Computed values

Q: What does SCAN give for SiGe3S4Se4 [P1] (remark: doubtful: it includes the strain energy of another functional's geometry)?
A: The ΔE_mix vs. P21/c SiSSe and P21/c GeSSe is 0.029 meV atom⁻¹.